Simulation summary

interstitial B near the interface of HfO2/SiO2 on Si(001) (model 2), 0.0 Å into the amorphous SiO2 from interface 3, the second interface of SiO2 with HfO2, bonded to 2 O at charge +3, bonded to 2 Hf + 1 O at charge -1
functional: HSE06
remark: one site in one model; one charge is only metastable; a lower electronic state wasn't relaxed; a little of the charge lies in the stack's own bands; has a partly filled orbital; this method missed its lab check
vertical trap level E$_T$ − E$_V$(Si) for charge -1 → 0: 0.81 eV
Franck-Condon shift in the final state of the -1 → 0 charge transition: 0.74 eV
offset ΔQ of the potential energy minima in the configuration coordinate diagram, 0/-1: 3.1 amu^½ Å